Simulation summary

WVS₄ in P-6m2, no. 187; PBE; total magnetic moment per atom 0.14 μB per atom
Ni2GeSi in Pmn21, +2% uniaxial strain along [010], other dimensions held; PBEsol; DOS within ~0.2 eV of EF 0.298 states/eV per atom; strain-induced change in total energy 3.926 meV atom⁻¹; uniaxial stress σ (positive in tension) 4.816 GPa